First-principles data

At the optB88-vdW//rev-vdW-DF2 level, the reaction HBr* → Br* + H* on Mo(110) precovered with 8.0 N per nm² (1.12 nm² cell) (remark: not checked against measurements) shows a reaction energy (each species adsorbed separately) of -1.15 eV.

At the rev-vdW-DF2 level, scission of a ring bond in cyclo[C(CH₂CH₃)(O)CHCHCHCH]*, yielding CH₃CH₂C(O)CHCHCHCH*, on Ru(0001) (remark: not checked against measurements) shows a reaction energy (each species adsorbed separately) of -0.58 eV.

According to RPBE//rev-vdW-DF2, the elementary step Mo(NH₂)Br₂* + H* → Mo(NH₂)Br* + HBr* on β-Mo₂N(001) with mixed Mo/N termination (remark: this method puts whole depositions too far uphill; the program warned about an electronic state) has a reaction energy (each species adsorbed separately) of 1.28 eV.

According to RPBE//rev-vdW-DF2, the reaction BC* → B* + C* on Al/Ni-terminated NiAl(110) (remark: not checked against measurements) has a reaction energy (each species adsorbed separately) of 0.11 eV.

At the rev-vdW-DF2 level, Al(N(CH₃)₂)(Cp)* decomposition to Al(Cp)* and N(CH₃)₂* on RhAl(110) (Al/Rh-terminated) (remark: this method puts whole depositions too far uphill) shows a reaction energy (each species adsorbed separately) of -0.04 eV.

At the r2SCAN+rVV10//rev-vdW-DF2 level, breakdown of CCHCH₂CHCCCH₂CO already adsorbed on iridium (111) into CH₂CCCHCH₂CHC* and CO* (remark: not checked against measurements) shows a reaction energy (each species adsorbed separately) of -0.64 eV.

According to RPBE//rev-vdW-DF2, the reaction SiHCl* → SiCl* + H* on Si-terminated NiSi2(111) (remark: not checked against measurements) has a reaction energy (each species adsorbed separately) of 0.03 eV.

According to rev-vdW-DF2, the step in which adsorbed CH₃OH and adsorbed F react to give adsorbed CH₃O and adsorbed HF on Rh(111) (remark: not checked against measurements) has a reaction energy (each species adsorbed separately) of 0.02 eV.